Calculated properties

Within r2SCAN+rVV10 with HSE06 band edges, Ti on Bi's site in rhombohedral Bi2Se3 in R-3m (with the pure elements as reservoirs) (remark: not checked against measurements) is found to have a defect formation energy at mid-gap of -2.13 eV and a favoured charge state with the Fermi energy at the middle of the band gap of 1 e.
As_2O≡Ga• near Al$_{2}$O$_{3}$ on cation-terminated In$_{0.5}$Ga$_{0.5}$As(001) (0.5 Å into the In0.5Ga0.5As from interface 2, the lower cation-terminated (001) face of In0.5Ga0.5As against Al2O3, total charge 0, reaction: Ga-H + NH3 → Ga-NH2 + H2) was studied in r2SCAN + harmonic transition-state theory (remark: one path at one site in one model; only H's modes are counted; no tunnelling; not checked against measurements), where its hydrogen/deuterium rate ratio of the forward reaction at 125 °C equals 2.8, its hydrogen/deuterium rate ratio of the forward reaction at 400 °C equals 1.9, its hydrogen-to-deuterium isotope effect on the backward reaction rate at 125 °C equals 1.4 and its hydrogen-to-deuterium isotope effect on the backward reaction rate at 400 °C equals 1.5.
Ga$_{2}$SeTe$_{2}$ quintuple layer of α-In$_{2}$Se$_{3}$ type (Te-Ga-Te-Ga-Se from the top) (the polar form is the one with its fourfold metal below, in a form that is polar, but stacked as AbBaC, on the polar form's lattice) was studied in LDA (remark: not checked against measurements; rough, as the gap is nearly or fully closed; the gap closes away from the polar form, so it's sensitive to the k-mesh), where its relative energy (polar phase set to zero) equals 4.86 meV per 5-atom cell.
The band of the O-H stretch of weakly hydrogen-bonded OH bonded to Si (the lower in wavenumber of 2 such; 2 modes per cell) at the reacting site before the step O-SiMe3* + Si2Cl6 → O-Si(SiCl3)Cl2* + SiMe3Cl (earlier: SiMe3(NMe2) binds at O-H and loses NMe2 as HNMe2; SiCl3 = trichlorosilyl) on α-cristobalite SiO2(101) with 4.9 single silanols per nm² (1.6 nm² cell) was studied in PBEsol (remark: such values missed their lab check in r2SCAN+rVV10), where its intensity-weighted band center in the harmonic approximation equals 3491 cm⁻¹.
Within rev-vdW-DF2, Rh(C2H4)2(acac) adsorbed on Rh(111) precovered with 7.6 O per nm² (1.57 nm² cell, acac: acetylacetonate) (remark: this method missed its lab check on clean surfaces; the layer has a lower arrangement that the search missed) is found to have an energy of adsorption (negative = exothermic) of -1.57 eV.
Within r²SCAN, an additional tin atom in the amorphous Zr$_{2}$Al$_{2}$O$_{7}$ matrix (charge 0, mean over cells' lowest sites) (remark: not checked against measurements; a learned potential made the glass; charge or spin leaves the guest in some cells) is found to have a solution energy with respect to elemental bulk Sn of 3.09 eV and a solution energy referenced to the isolated Sn atom of -0.04 eV.
An ordered monolayer of the phosphonic acid C7H9O3P (R-PO(OH)2 → RPO3H* + ½ H2, R = benzyl) on pristine Al(111) (4.15 molecules per nm², 2 per cell) was studied in r2SCAN+rVV10 on rev-vdW-DF2 geometries (remark: this kind of calculation missed its lab check; such changes were mostly too negative; a thicker slab binds a little more weakly), where its work function shift relative to the uncoated surface equals -1.72 eV.
Within PBEsol ΔSCF on r2SCAN+rVV10 geometries, a Mo atom (in a molecule with no bond to the surface; bonded to 4 N) of intact adsorbed Mo(NtBu)2(NMe2)2 on hydroxylated α-Al$_{2}$O$_{3}$(0001) slab carrying 15.3 bridging OH groups per square nanometer of surface (coverage 0.73 per nm²) (remark: its lab check passed, but had no case like this; its calibration, in a metal, may not carry over; less sure for a transition metal in a compound) is found to have an E$_{B}$(Mo 3d5/2) (adsorbate-free surface E$_{vac}$ = 0, calibrated to one experimental line) of 234.21 eV.
Within harmonic transition-state theory on rev-vdW-DF2, the elementary step AlCl₃* → AlCl₂* + Cl* on the Al/Ni-terminated NiAl(110) surface precovered by 3.0 Me-amd nm⁻² (1.64 nm² cell, Me-amd: N,N'-dimethylacetamidinate) (remark: this method missed its lab check on clean surfaces' barriers; may be too fast, as any rise to the separated fragments isn't counted) is found to have a log10(k$_{f}$/s⁻¹) at 200 °C of 11.0, a log10(k$_{f}$/s⁻¹) at 300 °C of 11.3 and a log10(k$_{f}$/s⁻¹) at 400 °C of 11.5.
Within HSE06-D3(BJ)//r2SCAN+rVV10, the etch reaction MgO(s) + 2 HCl(g) + 2 NMe3(g) → MgCl2(NMe3)2(g) + H2O(g) of MgO (bulk) in Fm-3m (remark: only r2SCAN+rVV10 has a lab check's verdict) is found to have an overall reaction energy, normalised to the number of atoms removed of -0.98 eV.
Within ωB97M-V/SMD//B3LYP-D4, scission of the Sn-O bond of Sn(OH)$_{3}$-OIn(OH)$_{2}$(H$_{2}$O) by H$_{3}$PO$_{4}$ in aqueous medium, with Sn(OH)$_{3}$-OIn(OH)$_{2}$(H$_{2}$O) a cluster model of an oxide of In, Ga, Zn or Sn such as IGZO or ITO (3 further explicit waters, etchant at 1 mol/L, a path on which the metal first binds the new group) (remark: this method missed its lab check; includes the metal's uptake of water; the metal may hold too few waters; forms with a further bridge, which can be much lower, were left out) is found to have a G(TS1) − G(separated reactants) for Sn–O formation at 25 °C of -88.2 kJ mol⁻¹, a Gibbs energy change at 25 °C from the separated reactants to the first intermediate (bond uncleaved, metal bearing a new group other than water) of -145.8 kJ mol⁻¹, a relative free energy of the bond-intact second intermediate bearing a new non-aqua ligand on the metal (25 °C, sum of isolated reactants set to zero) of -106.0 kJ mol⁻¹, a Gibbs free energy change from the isolated reactants to transition state 3 (tin–oxygen bond scission) at 25 °C of -91.8 kJ mol⁻¹ and a G(product complex) − G(separated reactants) at 25 °C of -105.6 kJ mol⁻¹.
A complex of Zn substituting for In and Sn substituting for In in bixbyite indium(III) oxide in Ia-3 (charge +1, spin 1/2, on the In site with 6 O at a mean 2.19 Å and the In site with 6 O at a mean 2.19 Å, about C1 symmetry, nucleus: Zn with 4 O at 2.01 to 2.15 Å, part of the defect, 2.63 Å from the atom with the most spin) was studied in r2SCAN on HSE06 geometries (remark: a lower, rearranged state exists; the isotropic part lacks core polarization), where its isotropic part of the zinc-67 hyperfine coupling equals -19.3 MHz and its ⁶⁷Zn dipolar hyperfine coupling T (A∥ = a$_{iso}$ + 2T) equals 2.15 MHz.